DFT results

According to r2SCAN, InGa3P3Sb (Pm) has an a-axis length of 7.031 Å, a unit-cell parameter b of 4.056 Å and a lattice parameter c of 7.049 Å.